First-principles data

hybrid DFT (HSE06) run on theta-aluminum(III) oxide, pair made of Hf substituting for Al and the Al vacancy, charge +1, spin 3/2, on the Al site with 4 O at a mean 1.77 Å and the Al site with 4 O at a mean 1.77 Å, about Cs symmetry, nucleus: Al with 6 O at 1.81 to 2.01 Å, 3.51 Å from the atom with the most spin (remark: the ground state is unsure) finished: quadrupole coupling eQVzz/h of ²⁷Al = -6.45 MHz, field-gradient asymmetry η = 0.64, net spin on the atom (in its Voronoi cell) = -0.003 electrons, net s spin on the atom (in its PAW sphere) = -0.003 electrons, net p spin on the atom (in its PAW sphere) = -0.004 electrons
r2SCAN on HSE06 geometries run on w-aluminium nitride, pair made of Ge substituting for Al and Si substituting for Al, charge +1, spin 1/2, about Cs symmetry, nucleus: Al with 4 N at 1.88 to 1.90 Å, 3.13 Å from the atom with the most spin, mean of 2 alike (remark: this charge is never the stable one) finished: quadrupole coupling eQVzz/h of ²⁷Al = -2.84 MHz, net spin on the atom (in its Voronoi cell) = 0.002 electrons